According to RPBE//rev-vdW-DF2, the reaction C6H6* → cyclo[CCHCHCHCHCH]* + H* on N/Ti-terminated TiN(100) (remark: not checked against measurements) has a surface reaction energy ΔE, each adsorbate in its own cell of 0.77 eV.
According to RPBE//r2SCAN+rVV10, the etch step (*Si)2(*SiCl)SiCl + HCl(g) → (*Si)2SiCl2 + *SiHCl (HCl breaking the Si-Si dimer bond; doped with P; P in place of a subsurface Si, two bonds from the site) on Si(100)-(2×1):Cl with one Cl per dimer atom (simulation box with 1.18 nm² in-plane area) (remark: not checked against measurements; a state is metallic, and so sensitive to the k-mesh; for very heavy doping, and the dopant's effect is uncertain by about 0.1 eV) has a reaction energy from separated reactants to product of 0.88 eV.
At the rev-vdW-DF2 on r2SCAN+rVV10 geometries level, the reaction Si-O + H2S → Si-SH + H-O of one molecule with one Si-O bond in amorphous SiO2 (at one 1.63 Å bond picked for a low transition state, with the attacked Si bonded to 4 O, and the leaving O to 2 Si at an angle of 117° to the bond) (remark: the same calculation in r2SCAN+rVV10 missed its lab check on reaction energies; a learned potential made the glass) shows a reaction energy ΔE referenced to the isolated molecule and the bare glass, negative if favorable of 0.56 eV.
At the optB88-vdW//rev-vdW-DF2 level, the reaction CH2C(CH)OH* → CHC(CH)OH* + H* on Ni(111) (remark: not checked against measurements) shows a surface reaction energy ΔE, each adsorbate in its own cell of -0.13 eV.
At the RPBE//rev-vdW-DF2 level, HCN* → CH* + N* on Ru(0001) (remark: not checked against measurements) shows a surface reaction energy ΔE, each adsorbate in its own cell of -1.07 eV.
According to optB88-vdW//rev-vdW-DF2, CH$_{2}$OH(a) → CH$_{2}$(a) + OH(a) at the Si-terminated MoSi$_{2}$(112) surface, tetragonal polymorph (remark: not checked against measurements) has a surface reaction energy ΔE, each adsorbate in its own cell of -1.41 eV.
According to r2SCAN+rVV10//rev-vdW-DF2, IrCl* → Ir* + Cl* on Si-precovered Ir(111) (16.5 Si/nm²) (slab area 1.03 × 10⁻¹⁴ cm² per cell) (remark: this method puts whole depositions too far uphill; the surface itself rearranges; the layer rearranges into a lower form than its reference; an adsorbed state may be short-lived; the layer has a lower arrangement that the search missed; the layer is metastable) has a surface reaction energy ΔE, each adsorbate in its own cell of -0.43 eV.
According to optB88-vdW//rev-vdW-DF2, the elementary step HCOOH* → CHOH* + O* on CO-covered Rh(111) with 6.0 preadsorbed CO per nm² (slab area 1.01 × 10⁻¹⁴ cm² per cell) (remark: not checked against measurements) has a surface reaction energy ΔE, each adsorbate in its own cell of 0.63 eV.
According to RPBE//rev-vdW-DF2, the reaction MoCpN(CO)2* → MoCpN(CO)* + CO* on Mo(110) (remark: this method puts whole depositions too far uphill) has a surface reaction energy ΔE, each adsorbate in its own cell of 0.33 eV.
At the rev-vdW-DF2 level, TaNBr$_{4}$* dissociation to TaNBr$_{3}$* + Br* over ε-TaN(10$\bar{1}$1) with N termination (remark: this method puts whole depositions too far uphill) shows a surface reaction energy ΔE, each adsorbate in its own cell of -1.35 eV.
According to optB88-vdW//rev-vdW-DF2, the loss of one H atom from adsorbed COOH to the Ni/Si-terminated NiSi(111) surface, leaving CO$_{2}$* and H* (remark: not checked against measurements) has a surface reaction energy ΔE, each adsorbate in its own cell of -0.64 eV.
According to optB88-vdW//rev-vdW-DF2, the reaction Al(N(CH3)2)(C2H5)* → Al(C2H5)* + N(CH3)2* on Al-terminated γ-TiAl(110) (remark: this method puts whole depositions too far uphill) has a surface reaction energy ΔE, each adsorbate in its own cell of 0.23 eV.
At the optB88-vdW//rev-vdW-DF2 level, the surface step Al(CH$_{3}$)$_{2}$Cl$_{2}$* + Rh(PF$_{3}$)$_{2}$* → Rh(CH$_{3}$)(PF$_{3}$)$_{2}$* + Al(CH$_{3}$)Cl$_{2}$* on the Al/Rh-terminated (110) face of RhAl (remark: this method puts whole depositions too far uphill) shows a surface reaction energy ΔE, each adsorbate in its own cell of 0.19 eV.
According to r2SCAN+rVV10//rev-vdW-DF2, the surface reaction H$_{2}$O_ads + Cl_ads → HCl_ads + OH_ads on Al-terminated RuAl(100) (remark: not checked against measurements) has a surface reaction energy ΔE, each adsorbate in its own cell of 0.98 eV.
At the rev-vdW-DF2//r2SCAN+rVV10 level, the reaction O-H* + MoO2(acac)2 → O-MoO2(acac)* + Hacac (MoO2(acac)2 = bis(acetylacetonato)dioxomolybdenum) on Mo native oxide, modeled as a-MoO$_{3}$ with 4.1 OH/nm² (1.46 nm² of surface per supercell) (remark: not checked against measurements; a structure isn't fully relaxed; one patch of a glass that a learned potential made) shows a net reaction energy with reactants and products at infinite separation of -0.52 eV and a reaction energy for desorption of the gaseous product of 0.48 eV.
According to RPBE//rev-vdW-DF2, the conversion of adsorbed N$_{2}$H$_{4}$ and adsorbed chlorine into adsorbed NH$_{2}$NH and adsorbed HCl on Cu(111) (remark: not checked against measurements) has a surface reaction energy ΔE, each adsorbate in its own cell of 1.18 eV.
At the rev-vdW-DF2 level, the Langmuir–Hinshelwood step WBr5* + Si(CH3)3* → WBr4* + SiBr(CH3)3* on W(110) (remark: this method puts whole depositions too far uphill) shows a surface reaction energy ΔE, each adsorbate in its own cell of 0.55 eV.
At the r2SCAN+rVV10//rev-vdW-DF2 level, the elementary step Ti(CH$_{3}$)Cl$_{2}$* + * → Ti(CH$_{3}$)Cl* + Cl* on C54-TiSi$_{2}$(111) with Si termination (remark: this method puts whole depositions too far uphill; a pose that displaces a surface atom is lower) shows a surface reaction energy ΔE, each adsorbate in its own cell of 0.03 eV.
According to r2SCAN+rVV10, the reaction Si-CH3 + H2 → Si-H + CH4 of one molecule with one Si-CH3 bond in OSG (SiCOH) with one methyl group per Si atom (modeled as Si$_{22}$C$_{22}$O$_{33}$H$_{66}$) (one typical bond, r = 1.85 Å, θ(Si–C–X) = 110°/111°/112°, nearest neighbors of attacked Si: 3 O and 1 C, of leaving C: 3 H and 1 Si) (remark: this method missed its lab check on reaction energies; the glass is a bond-switching model) has a ΔE$_{rxn}$ (vs. free molecule + empty glass, by-product removed to the gas phase, negative = favourable) of -0.05 eV.
According to optB88-vdW//rev-vdW-DF2, SiCl$_{2}$F$_{2}$(ads) → SiCl$_{2}$F(ads) + F(ads) on Si-terminated NbSi$_{2}$(10$\bar{1}$2) (remark: not checked against measurements) has a surface reaction energy ΔE, each adsorbate in its own cell of -0.39 eV.
At the rev-vdW-DF2//r2SCAN+rVV10 level, the reaction H* + H* → H2(g) (recombinative desorption) at neighbouring atoms of two dimers in one row (Si-H and Si-H) on Si(001)-2×1:H with one Sn substituent at the partner site of the first atom's dimer (slab model with a 2.36 nm² lateral cell) (remark: not checked against measurements) shows an overall reaction energy, products separated of 2.24 eV, a ΔE$_{r}$ to the adsorbed product state, prior to desorption of 2.17 eV and an energy cost of desorbing the gaseous product from the surface of 0.08 eV.
According to r2SCAN+rVV10, the reaction Ru(C5H5)* + H2 → RuH* + CpH on amorphous HfO2 with 6.7 OH per nm², carrying the product of O-H* + RuCp2 → O-Ru(C5H5)* + CpH (1.19 nm² of surface per supercell) (remark: not checked against measurements; a structure isn't fully relaxed; one patch of a glass that a learned potential made; the reference surface relaxed to a lower form) has a net reaction energy with reactants and products at infinite separation of 3.59 eV.
According to r2SCAN+rVV10//rev-vdW-DF2, the step Al(CH$_{3}$CH(CH$_{2}$)CH$_{3}$)* → Al* + CH$_{3}$CH(CH$_{2}$)CH$_{3}$* on the (111) face of Al$_{3}$Sc, Al/Sc-terminated (remark: this method puts whole depositions too far uphill) has a surface reaction energy ΔE, each adsorbate in its own cell of 0.30 eV.
According to RPBE//rev-vdW-DF2, the elementary step CH$_{3}$N* → CH$_{2}$N* + H* on the Si-terminated (210) surface of HfSi (cell with b < c < a) (remark: not checked against measurements) has a surface reaction energy ΔE, each adsorbate in its own cell of 0.74 eV.